Calculated properties

PBE gives arsenic incorporated on the bismuth sublattice in a sheet of BiSbSe3 (sublattice concentration 1/7) an electron affinity of 4.83 eV.